First-principles data

- monoclinic ZrO2, N(O)-La(Zr), charge 0, on the O site with 4 Zr at 2.15 to 2.27 Å, atom: O with 2 Zr at 1.99 to 2.10 Å and 1 La at 2.29 Å, 2.3 Å from the defect: r2SCAN ΔSCF (remark: such values missed their lab check) O 1s core-level shift relative to the same site in the perfect crystal -0.41 eV, O 1s BE shift referenced to the mean over O sites in the pristine host -0.64 eV, initial-state contribution to the O 1s core-level shift relative to the same site in the perfect crystal -0.41 eV, final-state term of the O 1s CLS (referenced to the equivalent site in the defect-free bulk) 0.00 eV
- amorphous indium gallium zinc oxide with an atomic ratio of In:Ga:Zn = 5:1:3, O atom (neighbours Zn at 1.95 Å (which has 3 O), In at 2.10 Å (5 O), In at 2.28 Å (6 O), In at 2.32 Å (5 O); 2.02 Å from the defect) at an O vacancy holding one H (charge +1; as H on metal; the missing O was bonded to 2 In and 2 Zn; nearest metals Zn at 1.9 Å, Zn at 2.0 Å, In at 2.2 Å, In at 2.4 Å and Ga at 3.3 Å): LAK ΔSCF on r2SCAN geometries (remark: not checked against measurements; a learned potential made the glass; without the cell's charged background, about 0.2 eV higher per unit of positive charge) O 1s XPS binding energy shift vs. the mean over O atoms in the defect-free film -0.07 eV
- amorphous indium gallium zinc oxide with an atomic ratio of In:Ga:Zn = 3:2:1, O atom (neighbours Ga at 1.85 Å (which has 5 O), In at 2.09 Å (5 O), In at 2.12 Å (4 O); 2.53 Å from the defect) at an O vacancy holding one H (charge +1; as H on metal; the missing O was bonded to 2 In, 1 Ga and 1 Zn; nearest metals In at 2.0 Å, In at 2.1 Å, Ga at 2.7 Å, Zn at 2.9 Å and Zn at 3.0 Å): LAK ΔSCF on r2SCAN geometries (remark: not checked against measurements; a learned potential made the glass; without the cell's charged background, about 0.2 eV higher per unit of positive charge) O 1s XPS binding energy shift vs. the mean over O atoms in the defect-free film -0.24 eV
- amorphous indium gallium zinc oxide with an atomic ratio of In:Ga:Zn = 2:1:2, O atom (neighbours Ga at 1.95 Å (which has 5 O), Zn at 1.96 Å (4 O), Zn at 2.00 Å (4 O), In at 2.10 Å (4 O)), melt-quench model no. 7, without defects: r2SCAN ΔSCF (remark: not checked against measurements; a learned potential made the glass) O 1s XPS binding energy shift vs. the mean over O atoms in the defect-free film 0.58 eV
- β-Ga2O3 (C2/m), Ca on Ga's site next to F on O's site, charge 0, on the O site with 3 Ga at 1.84 to 1.94 Å and the Ga site with 6 O at 1.94 to 2.07 Å, atom: O with 2 Ga at 1.79 to 1.80 Å and 1 Ca at 2.15 Å, 2.1 Å from the defect: r2SCAN ΔSCF (remark: such values missed their lab check) O 1s core-level shift relative to the same site in the perfect crystal -0.73 eV, O 1s BE shift referenced to the mean over O sites in the pristine host -0.61 eV, initial-state contribution to the O 1s core-level shift relative to the same site in the perfect crystal -0.87 eV, final-state term of the O 1s CLS (referenced to the equivalent site in the defect-free bulk) 0.14 eV
- amorphous HfO2 film on amorphous SiO2, O atom (bonded to 1 Si at 1.62 Å and 2 Hf at 2.06 to 2.34 Å; 4.0 Å from the defect's centre; 0.9 Å into the amorphous HfO2 from the interface) at an O vacancy with added H (charge +1; 1.2 Å into the amorphous HfO2 from the interface) in a stack: r2SCAN ΔSCF on HSE06 geometries (remark: atoms' shifts narrowly missed their lab check; one small model of the interface) ΔEB(O 1s) referenced to the average line position inside the a-HfO2 layer without the defect 1.25 eV
- o-phase Hf0.5Zr0.5O2(100) on an amorphous SiO2 layer, O atom (bonded to 2 Hf at 2.00 to 2.26 Å and 2 Zr at 2.22 to 2.28 Å; 3.2 Å from the defect's centre; 2.4 Å into the orthorhombic Hf0.5Zr0.5O2 from the interface) at an O vacancy with added F (charge +1; 0.4 Å into the orthorhombic Hf0.5Zr0.5O2 from the interface) in a stack: PBEsol ΔSCF on HSE06 geometries (remark: atoms' shifts narrowly missed their lab check; one small model of the interface; the alloy is an ordered stand-in) EB(O 1s, with defect) − EB(O 1s, same atom without defect) 0.55 eV, O 1s ΔBE, initial-state part (with defect minus without, same atom) 0.43 eV, final-state relaxation contribution to the O 1s BE shift vs. the same atom with no defect 0.12 eV
- amorphous Al2O3 film on amorphous InGa3Zn2O8, O atom (bonded to 1 Al at 1.76 Å, 1 Zn at 2.00 Å and 1 In at 2.11 Å; 2.4 Å from the defect's centre; 1.8 Å into the amorphous InGa3Zn2O8 from the interface) at N on O's site with added H (charge +4; spin moment 2 μB; 0.4 Å into the amorphous InGa3Zn2O8 from the interface) in a stack: r2SCAN ΔSCF on HSE06 geometries (remark: atoms' shifts narrowly missed their lab check; one small model of the interface; the mean of any spin-split line; includes a wider rearrangement of the stack; an unsure alignment) ΔEB(O 1s) referenced to the average line position inside the a-InGa3Zn2O8 layer without the defect 0.05 eV
- SiO2 on (001)-oriented Si, O atom (bonded to 2 Si at 1.61 to 1.63 Å with an angle of 152°; 3.2 Å from the defect's centre; 0.4 Å into the amorphous SiO2 from the interface) at a regular Si-Si bond with added H (charge +1; 0.1 Å into the Si from the interface) in a stack: PBEsol ΔSCF on HSE06 geometries (remark: atoms' shifts narrowly missed their lab check; one small model of the interface; the passivant doesn't stay bonded at the defect; the named bond stays whole, and another breaks) ΔEB(O 1s) referenced to the average line position inside the a-SiO2 layer without the defect -0.37 eV, initial-state component of the O 1s binding-energy shift, referenced to the average peak position inside the pristine a-SiO2 0.78 eV, total minus initial-state O 1s BE shift, both measured from the mean line inside the amorphous SiO2 with the defect absent -1.15 eV
- SiO2 on polar GaN surfaces, added O atom (bonded to 3 Ga at 1.95 to 2.00 Å; 0.3 Å into the amorphous SiO2 from the interface at the Ga face (0001) of GaN) at a Ga dangling bond (backed by three N) with added O (charge -1; 0.2 Å into the GaN from the interface at the Ga face (0001) of GaN) in a stack: HSE06 ΔSCF (remark: atoms' shifts narrowly missed their lab check; one small model of the interface) ΔEB(O 1s) referenced to the average line position inside the a-SiO2 layer without the defect -2.69 eV
- amorphous Al2O3 film on amorphous SiO2, O atom (bonded to 3 Al at 1.78 to 1.88 Å; 2.6 Å from the defect's centre; 5.4 Å into the amorphous Al2O3 from the interface) at an O vacancy (charge -2; 5.2 Å into the amorphous Al2O3 from the interface) in a stack: HSE06 ΔSCF (remark: atoms' shifts narrowly missed their lab check; one small model of the interface) EB(O 1s, with defect) − EB(O 1s, same atom without defect) -0.96 eV
- fluorinated monoclinic HfO2(-111), with 18.3 F per nm², O atom (bonded to C and Al, and to Hf of the surface) of intact adsorbed AlMe2(OiPr), coverage 0.76 per nm²: HSE06 ΔSCF on r2SCAN+rVV10 geometries (remark: not checked against measurements; the surface is metastable, as it has a lower form; a bond of the surface opens) O 1s BE shift (ref. O bound to C and Al in DMAI vapor) 2.57 eV
- amorphous SiO2 film on amorphous InGaZnO4, O atom (bonded to 1 Si at 1.63 Å and 2 In at 2.10 to 2.47 Å; 2.9 Å from the defect's centre; 1.5 Å into the amorphous InGaZnO4 from the interface) at an O vacancy with added N (charge 0; spin moment 1 μB; 1.3 Å into the amorphous InGaZnO4 from the interface) in a stack: r2SCAN ΔSCF on HSE06 geometries (remark: atoms' shifts narrowly missed their lab check; one small model of the interface; the mean of any spin-split line) ΔEB(O 1s) referenced to the average line position inside the a-InGaZnO4 layer without the defect -0.39 eV
- amorphous indium gallium zinc oxide with an atomic ratio of In:Ga:Zn = 4:1:1, O atom (neighbours Ga at 1.90 Å (which has 4 O), In at 2.23 Å (5 O), In at 2.26 Å (6 O), In at 2.28 Å (6 O); 3.59 Å from the defect) at an O vacancy with one H 4.2 Å away (charge -1; as H on metal; the missing O was bonded to 1 In and 2 Ga; the metals nearest to the vacant site are Zn at 1.7 Å, In at 1.8 Å, In at 2.3 Å, In at 2.4 Å and Ga at 3.5 Å): r2SCAN ΔSCF (remark: not checked against measurements; a learned potential made the glass; metals trap two of the electrons, and in HSE06 such forms are almost never as stable as charge +1; without the cell's charged background, about 0.2 eV higher per unit of positive charge) O 1s XPS binding energy shift vs. the mean over O atoms in the defect-free film -0.25 eV
- amorphous HfO2 on single-layer MoS2, O atom (bonded to 1 O at 1.46 Å and 3 Hf at 2.09 to 2.29 Å; 1.5 Å from the defect's centre; 2.4 Å into the amorphous HfO2 from the interface) at an O dangling bond (backed by three Hf) (charge +1; 1.5 Å into the amorphous HfO2 from the interface) in a stack: r2SCAN ΔSCF on HSE06+D3(BJ) geometries (remark: atoms' shifts narrowly missed their lab check; one small model of the interface; the defect has rebonded away from its first site) ΔEB(O 1s) referenced to the average line position inside the a-HfO2 layer without the defect 2.81 eV
- amorphous Ga-Zn-O with Ga:Zn = 1:5, O atom (neighbours Zn at 1.92 Å (which has 4 O), Zn at 1.94 Å (4 O), Zn at 1.98 Å (4 O); 2.41 Å from the defect) at interstitial H (charge -1; as H on metal; nearest metals Zn at 1.7 Å, Zn at 1.7 Å, Zn at 2.2 Å, Zn at 2.8 Å and Zn at 3.4 Å): LAK ΔSCF on r2SCAN geometries (remark: not checked against measurements; a learned potential made the glass; usually not the lowest form at this charge; without the cell's charged background, about 0.2 eV higher per unit of positive charge) O 1s XPS binding energy shift vs. the mean over O atoms in the defect-free film -1.03 eV
- amorphous In-Zn-O with In:Zn = 1:1, O atom (of a hydroxyl; neighbours In at 2.08 Å (which has 5 O), In at 2.32 Å (6 O), In at 2.39 Å (6 O); H at 1.013 Å; 1.01 Å from the defect) at interstitial H (charge +1; as a hydroxyl; nearest metals Zn at 2.5 Å, In at 2.6 Å, In at 2.6 Å, In at 2.7 Å and In at 3.1 Å): r2SCAN ΔSCF (remark: a learned potential made the glass; includes a lasting rearrangement of the glass; without the cell's charged background, about 0.2 eV higher per unit of positive charge) O 1s XPS binding energy shift vs. the mean over O atoms in the defect-free film 1.31 eV
- amorphous Ga-Zn-O with Ga:Zn = 2:1, O atom (of a hydroxyl; neighbours Ga at 1.88 Å (which has 5 O), Zn at 2.09 Å (5 O); H at 0.966 Å; 0.97 Å from the defect) at interstitial H (charge -1; as a hydroxyl; nearest metals Ga at 2.4 Å, Zn at 2.7 Å, Ga at 2.7 Å, Ga at 3.0 Å and Zn at 3.1 Å): r2SCAN ΔSCF (remark: a learned potential made the glass; metals trap two of the electrons; without the cell's charged background, about 0.2 eV higher per unit of positive charge) O 1s XPS binding energy shift vs. the mean over O atoms in the defect-free film 0.70 eV
- ordered Hf0.5Zr0.5O2 (Pc), V(Zr)-Ta(Hf), polar orthorhombic phase, Hf and Zr in alternate (001) planes, charge -1, atom: O with 1 O at 1.49 Å and 1 Hf at 2.12 Å, 1.7 Å from the defect: r2SCAN ΔSCF (remark: such values missed their lab check) O 1s core-level shift relative to the same site in the perfect crystal 1.32 eV, O 1s BE shift referenced to the mean over O sites in the pristine host 1.10 eV, initial-state contribution to the O 1s core-level shift relative to the same site in the perfect crystal 1.10 eV, final-state term of the O 1s CLS (referenced to the equivalent site in the defect-free bulk) 0.22 eV
- amorphous indium gallium zinc oxide with an atomic ratio of In:Ga:Zn = 2:3:1, O atom (neighbours Ga at 1.85 Å (which has 4 O), Ga at 1.86 Å (4 O), Zn at 2.01 Å (4 O)), melt-quench model no. 5, without defects: r2SCAN ΔSCF (remark: not checked against measurements; a learned potential made the glass) O 1s XPS binding energy shift vs. the mean over O atoms in the defect-free film 0.09 eV
- hydroxylated wurtzite ZnO(0001) (5.6 bridging OH/nm²), O atom (in HO2; bonded to O, and to 2 Zn of the surface) of the adsorbed product of the step OH* + H2O2 → OOH* + H2O, adsorption density 0.92 nm⁻²: PBEsol ΔSCF on r2SCAN+rVV10 geometries (remark: not checked against measurements; the slab has an unscreened polarization field; the product may have lower forms; less sure, as electrons probably drifted into a level that the hole pulls down) O 1s binding energy shift relative to the O atom bonded to H and O in gas-phase H2O2 -6.14 eV
- bare TiN(100), O atom (in C11H10Co2O5; bonded to C, and to Ti of the surface; O-C 1.21 Å, O-surface Ti 2.08 Å) of the adsorbed product of the step CCTBA → CO* + C11H10Co2O5* (CCTBA dissociates at its Co-C bond), coverage 0.86 per nm²: r2SCAN ΔSCF on r2SCAN+rVV10 geometries (remark: not checked against measurements; the product may have lower forms) ΔEB(O 1s) + Φ(adsorbate-free surface), relative to gaseous Co2(CO)6(HC≡CtBu), O bonded to C -4.42 eV, initial-state part of the O 1s shift (relative to O bonded to C in gaseous CCTBA, after adding the adsorbate-free surface's work function) -2.33 eV, final-state (screening) part of the O 1s shift (relative to O bonded to C in gaseous CCTBA, after adding the adsorbate-free surface's work function) -2.09 eV
- bare CoSi2(111), ending in a Si-Co-Si trilayer, O atom (in O3Ru; bonded to Ru, and to Si and Co of the surface) of reacted RuO4 (split into O3Ru (on Co and Si) and O (on Co and Si)), coverage 0.91 per nm²: PBEsol ΔSCF on r2SCAN+rVV10 geometries (remark: not checked against measurements; other products may be lower) O 1s binding energy shift relative to O bonded to Ru in gas-phase RuO4 (work function of the adsorbate-free surface added) -3.56 eV
- clean β-Si3N4(0001) slab, O atom (bonded to C, and to Si of the surface; accepting an H bond from O) of intact adsorbed hexafluoroacetylacetone (enol), adsorption density 0.67 nm⁻²: r2SCAN ΔSCF on r2SCAN+rVV10 geometries (remark: not checked against measurements; the surface is metastable, as it has a lower form; at best metastable, as a reacted form is lower) shift in O 1s binding energy from O bonded to C in gaseous Hhfac -0.77 eV, initial-state part of the O 1s shift (relative to O bonded to C in gaseous Hhfac) 0.43 eV, ΔBE_fs(O 1s) relative to O bonded to C in gas-phase Hhfac -1.20 eV
- amorphous indium gallium zinc oxide with an atomic ratio of In:Ga:Zn = 2:1:3, O atom (of a hydroxyl; neighbours Zn at 2.05 Å (which has 4 O), In at 2.20 Å (6 O), In at 2.50 Å (6 O); H at 0.970 Å; 0.97 Å from the defect) at interstitial H (charge +1; as a hydroxyl; nearest metals Zn at 2.4 Å, In at 2.5 Å, Zn at 2.7 Å, In at 2.7 Å and Ga at 3.0 Å): r2SCAN ΔSCF (remark: a learned potential made the glass; includes a lasting rearrangement of the glass; without the cell's charged background, about 0.2 eV higher per unit of positive charge) O 1s XPS binding energy shift vs. the mean over O atoms in the defect-free film 1.49 eV
- amorphous In-Ga-Zn oxide (In:Ga:Zn = 1:3:6), O atom (neighbours Zn at 1.97 Å (which has 4 O), Ga at 2.02 Å (5 O), Zn at 2.10 Å (5 O), In at 2.16 Å (6 O)), defect-free, quenched sample 5: r2SCAN ΔSCF (remark: not checked against measurements; a learned potential made the glass) O 1s XPS binding energy shift vs. the mean over O atoms in the defect-free film -0.48 eV
- HfO2/SiO2 (IL)/Si(001), O atom (bonded to 1 Si at 1.69 Å and 2 Hf at 1.99 to 2.32 Å; 2.0 Å from the defect's centre; 0.3 Å into the amorphous SiO2 from the SiO2/HfO2 interface nearest the channel's upper face) at an O vacancy (charge 0; 0.5 Å into the amorphous SiO2 from the SiO2/HfO2 interface nearest the channel's upper face) in a stack: r2SCAN ΔSCF on HSE06 geometries (remark: atoms' shifts narrowly missed their lab check; one small model of the interface; a final state kept from drawing electrons into an empty level) ΔEB(O 1s) relative to the average inside the defect-free amorphous SiO2 on the upper channel surface 0.20 eV
- (111)-oriented bixbyite Y2O3 with a bare surface, O atom (bonded to Mo) of intact adsorbed MoO2Cl2, adsorption density 0.52 nm⁻²: PBEsol ΔSCF on r2SCAN+rVV10 geometries (remark: not checked against measurements; partly dissociated, with a bond stretched by over 18%; at best metastable, as a reacted form is lower; less sure, as electrons probably drifted into a level that the hole pulls down) EB(O 1s) − EB(O 1s, O bonded to Mo in MoO2Cl2 gas) -2.34 eV
- amorphous Al2O3 on amorphous In3GaZn2O8, O atom (bonded to 1 Al at 1.86 Å and 2 In at 2.02 to 2.15 Å; 4.6 Å from the defect's centre; 0.6 Å into the amorphous In3GaZn2O8 from the interface) at an O vacancy (charge 0; 1.2 Å into the amorphous Al2O3 from the interface) in a stack: HSE06 ΔSCF (remark: atoms' shifts narrowly missed their lab check; one small model of the interface) ΔEB(O 1s) referenced to the average line position inside the a-In3GaZn2O8 layer without the defect -0.41 eV
- amorphous Al2O3 film on amorphous InGaZn4O7, O atom (bonded to 2 Al at 1.78 to 1.81 Å and 1 Zn at 2.20 Å; 4.1 Å from the defect's centre; 0.6 Å into the amorphous Al2O3 from the interface) at an O vacancy with 2 N in place of 2 O beside it (charge +3; spin moment 1 μB; 1.3 Å into the amorphous Al2O3 from the interface) in a stack: HSE06 ΔSCF (remark: atoms' shifts narrowly missed their lab check; one small model of the interface; the mean of any spin-split line; includes a wider rearrangement of the stack; atoms move off their sites) ΔEB(O 1s) referenced to the average line position inside the a-Al2O3 layer without the defect 0.48 eV
- amorphous Al2O3 film on amorphous InGaZnO4, O atom (bonded to 1 H at 0.97 Å and 1 Sn at 1.96 Å with an angle of 109°; bonded to the added H and Sn; 1.1 Å into the amorphous InGaZnO4 from the interface) at Sn on Ga's site with added H (charge +2; 1.1 Å into the amorphous InGaZnO4 from the interface) in a stack: r2SCAN ΔSCF on HSE06 geometries (remark: atoms' shifts narrowly missed their lab check; one small model of the interface; includes a wider rearrangement of the stack) ΔEB(O 1s) referenced to the average line position inside the a-InGaZnO4 layer without the defect 1.75 eV
- amorphous indium gallium zinc oxide with an atomic ratio of In:Ga:Zn = 1:3:2, O atom (neighbours Ga at 1.85 Å (which has 4 O), Ga at 1.90 Å (4 O), Zn at 2.19 Å (5 O), Ga at 2.26 Å (5 O); 3.11 Å from the defect) at an O vacancy with one H 3.9 Å away (charge -1; as H on metal; the missing O was bonded to 1 Ga and 3 Zn; the metals nearest to the vacant site are Ga at 1.6 Å, Zn at 1.6 Å, Ga at 2.0 Å, Ga at 3.2 Å and Ga at 3.3 Å): LAK ΔSCF on r2SCAN geometries (remark: not checked against measurements; a learned potential made the glass; it may ionize in a larger cell; metals trap two of the electrons, and in HSE06 such forms are almost never as stable as charge +1; without the cell's charged background, about 0.2 eV higher per unit of positive charge) O 1s XPS binding energy shift vs. the mean over O atoms in the defect-free film -0.04 eV